With PBEsol, we obtain for He in an interstitial position (He_{i}) in nickel (Ni) (in the lowest-energy configuration along its migration path) a local moment on the solute of 0.0 μB and a change in the total moment from the defect of -0.8 μB.